Simulation summary

A Ga atom (in C2H6GaO; bonded to O and C, and to 2 O of the surface) of the adsorbed product of the step O-GaEt2* + H2O → O-GaEt(OH)* + C2H6 (earlier: GaEt3 binds at O-H and loses Et as C2H6) on hydroxylated rutile SnO2(110), with 4.7 terminal OH and 4.7 bridging OH per nm² (coverage 0.78 per nm²) was studied in r2SCAN+rVV10 (remark: the product may have lower forms), where its bonded Ga–O distance equals 1.84 Å, its bonded Ga–C distance equals 1.95 Å, its shortest Ga–O bond length to the surface equals 1.91 Å, its length of the longest bond from gallium to surface oxygen equals 1.95 Å and its height above the topmost non-hydrogen atom of the adsorbate-free surface equals 0.8 Å.